Computed values

1. Si (elemental silicon) (Fd-3m, #227), bismuth replacing silicon at the Shockley partial of 90° character, Burgers vector 1/6⟨112⟩, line along ⟨110⟩, glide plane (111), core structure: glide set, with the single-period reconstruction, one defect per 15.4 Å of line: HSE06 on r2SCAN geometries (remark: the same calculation in r2SCAN missed its lab check) defect–dislocation binding energy for q = +1, positive for attraction 0.45 eV
2. GaAs (F-43m), interstitial O at the As core of the Frank partial of vacancy type, Burgers vector 1/3⟨111⟩, line along ⟨110⟩, fault plane (111), lowest core structure found, one defect per 16.0 Å of line: r²SCAN (remark: this method missed its lab check in Si) defect–dislocation binding energy for q = 0, positive for attraction 1.29 eV, defect–dislocation binding energy for q = -2, positive for attraction 1.55 eV
3. SiC (carborundum) (P63mc, #186), nitrogen interstitial at an a-type edge dislocation threading along [0001], 4H, Burgers vector b = 1/3⟨11-20⟩, dislocation line ∥ [0001], (1-100) glide plane, most stable core found, one defect every 10.1 Å along the dislocation: HSE06 on r2SCAN geometries (remark: the same calculation in r2SCAN missed its lab check in Si; the clean core has a lower form, which was corrected for; may not be converged with the cell's size; a better reconstructed core would probably bind less) binding energy to the dislocation (positive = attractive) at a Fermi level 0.97 eV above the VBM 7.10 eV, binding energy to the dislocation (positive = attractive) at a Fermi level 1.89 eV above the VBM 7.21 eV